First-principles data

DFT-r2SCAN predicts that Mg4Ni3Cu (P4/mmm) has a hyperbolic spectral bandwidth Δ(ħω) of 0.00 eV and an average interband dielectric loss factor ε″ over the 800–2500 nm band of 30.
DFT-r2SCAN gives AlPt2CaGe (P4/nmm) a hyperbolic spectral bandwidth Δ(ħω) of 0.00 eV and an average interband dielectric loss factor ε″ over the 800–2500 nm band of 38.
DFT-r2SCAN predicts that Ca2Al3Si (R-3m) has a hyperbolic spectral bandwidth Δ(ħω) of 0.00 eV and an average interband dielectric loss factor ε″ over the 800–2500 nm band of 34.
DFT-r2SCAN predicts that CuLaGeF (P4/nmm) has a hyperbolic spectral bandwidth Δ(ħω) of 0.92 eV and an average interband dielectric loss factor ε″ over the 800–2500 nm band of 5.2.
DFT-r2SCAN predicts that La2Pd4CuAl3 (P-4m2) has a hyperbolic spectral bandwidth Δ(ħω) of 0.00 eV and an average interband dielectric loss factor ε″ over the 800–2500 nm band of 37.
DFT-r2SCAN predicts that Sr3Pd3Zn2 (Cmcm) has a hyperbolic spectral bandwidth Δ(ħω) of 0.00 eV and an average interband dielectric loss factor ε″ over the 800–2500 nm band of 36.
DFT-r2SCAN gives Zn8Ag3Ca3 (Immm) a hyperbolic spectral bandwidth Δ(ħω) of 0.00 eV and an average interband dielectric loss factor ε″ over the 800–2500 nm band of 49.
DFT-r2SCAN gives Ga2ZnCa2 (C2/m) a hyperbolic spectral bandwidth Δ(ħω) of 0.00 eV and an average interband dielectric loss factor ε″ over the 800–2500 nm band of 27.
DFT-r2SCAN predicts that ordered Zr0.5Ti2.5Zn2 (P4/mmm) has a hyperbolic spectral bandwidth Δ(ħω) of 0.00 eV and an average interband dielectric loss factor ε″ over the 800–2500 nm band of 39.
DFT-r2SCAN predicts that Al2Pd2Ca (I4/mmm) has a hyperbolic spectral bandwidth Δ(ħω) of 0.00 eV and an average interband dielectric loss factor ε″ over the 800–2500 nm band of 49.
DFT-r2SCAN gives PdNb3Ta4 (P4/mmm) a hyperbolic spectral bandwidth Δ(ħω) of 0.00 eV and an average interband dielectric loss factor ε″ over the 800–2500 nm band of 56.
DFT-r2SCAN gives Mg3AuGa (C2/m) a hyperbolic spectral bandwidth Δ(ħω) of 0.00 eV and an average interband dielectric loss factor ε″ over the 800–2500 nm band of 51.
DFT-r2SCAN gives AlAuMgCa (C2/m) a hyperbolic spectral bandwidth Δ(ħω) of 0.00 eV and an average interband dielectric loss factor ε″ over the 800–2500 nm band of 38.
DFT-r2SCAN gives Mg3Pd2In9 (Immm) a hyperbolic spectral bandwidth Δ(ħω) of 0.00 eV and an average interband dielectric loss factor ε″ over the 800–2500 nm band of 64.
DFT-r2SCAN predicts that GaPdCa (Pnma) has a hyperbolic spectral bandwidth Δ(ħω) of 0.00 eV and an average interband dielectric loss factor ε″ over the 800–2500 nm band of 34.
DFT-r2SCAN gives Sn3Ni2Mg3 (Cmcm) a hyperbolic spectral bandwidth Δ(ħω) of 0.00 eV and an average interband dielectric loss factor ε″ over the 800–2500 nm band of 31.
DFT-r2SCAN gives Ti8Nb (I4/mmm) a hyperbolic spectral bandwidth Δ(ħω) of 0.00 eV and an average interband dielectric loss factor ε″ over the 800–2500 nm band of 33.
DFT-r2SCAN gives GaNb5 (Cmmm) a hyperbolic spectral bandwidth Δ(ħω) of 0.00 eV and an average interband dielectric loss factor ε″ over the 800–2500 nm band of 55.
DFT-r2SCAN predicts that Ba2Mg15Ag2 (R-3m) has a hyperbolic spectral bandwidth Δ(ħω) of 0.00 eV and an average interband dielectric loss factor ε″ over the 800–2500 nm band of 48.
DFT-r2SCAN gives MgHf3Pd4 (P4/mmm) a hyperbolic spectral bandwidth Δ(ħω) of 0.00 eV and an average interband dielectric loss factor ε″ over the 800–2500 nm band of 26.
r2SCAN+rVV10 predicts that CuNb2Se4 (P3m1) has a hyperbolic spectral bandwidth Δ(ħω) of 0.20 eV and an average interband dielectric loss factor ε″ over the 800–2500 nm band of 3.2.
DFT-r2SCAN predicts that In8AuSr2 (P4/mmm) has a hyperbolic spectral bandwidth Δ(ħω) of 0.00 eV and an average interband dielectric loss factor ε″ over the 800–2500 nm band of 62.
DFT-r2SCAN predicts that Sr2NiZn3 (Pmm2) has a hyperbolic spectral bandwidth Δ(ħω) of 0.00 eV and an average interband dielectric loss factor ε″ over the 800–2500 nm band of 25.
DFT-r2SCAN predicts that CuZr2As4 (P-4m2) has a hyperbolic spectral bandwidth Δ(ħω) of 0.18 eV and an average interband dielectric loss factor ε″ over the 800–2500 nm band of 27.